Calculated properties

* Ru2TiAl (space group P4/mmm): DFT (r2SCAN) bare plasma frequency ωpl 5.21 eV, root mean square (RMS) electron velocity on the Fermi surface 5.03 ×10⁵ m/s, figure of merit ρ0λ 9.89 ×10⁻¹⁶ Ω m², smallest intraband plasma frequency 4.65 eV, maximum plasma frequency 6.18 eV, figure of merit ρλ along the optimal transport axis 7.68 ×10⁻¹⁶ Ω m²
* Mn2Au5 (space group No. 12): DFT (r2SCAN) bare plasma frequency ωpl 4.89 eV, root mean square (RMS) electron velocity on the Fermi surface 7.87 ×10⁵ m/s, figure of merit ρ0λ 16.7 ×10⁻¹⁶ Ω m², smallest intraband plasma frequency 4.50 eV, maximum plasma frequency 5.47 eV, figure of merit ρλ along the optimal transport axis 13.6 ×10⁻¹⁶ Ω m²
* La2RhPt3Zn4 (space group P-4m2): DFT (r2SCAN) formation energy from the elements -0.83 eV atom⁻¹
* C14 ScRu2: DFT (r2SCAN) CIE 1976 lightness 84, CIELAB red-green coordinate a* 1, CIE b* 3, C* (CIELAB color) 3
* C15 TaCo2 (space group Fd-3m): DFT (r2SCAN) σ_abs/V for a small spherical nanoparticle in water at λ = 400–700 nm 11 μm²/μm³, σ_abs/V for a small spherical nanoparticle in water at λ = 700–1350 nm 3.7 μm²/μm³
* CaNi2O4 (space group No. 141): r2SCAN+U (remark: elastically unstable) stiffness matrix element C11 203 GPa, stiffness matrix element C12 43.1 GPa, stiffness matrix element C13 110 GPa, stiffness matrix element C33 173 GPa, stiffness matrix element C44 43.0 GPa, stiffness matrix element C66 -13.6 GPa
* Ag8Ga2Al3 (space group No. 12): DFT (r2SCAN) mean atoms-in-molecules (AIM) basin volume for Ag 20.3 Å^3, mean atoms-in-molecules (AIM) basin volume for Ga 16.0 Å^3, mean atoms-in-molecules (AIM) basin volume for Al 11.7 Å^3
* Ag3AlF6 (space group P21/c): DFT (r2SCAN) B/G ratio 8.18, longitudinal sound velocity vL 3.68 km s⁻¹, S-wave velocity VS 1.19 km s⁻¹, average sound velocity 1.36 km s⁻¹, θ_Debye 171 K, minimal lattice thermal conductivity (k_min) 0.60 W m-1 K-1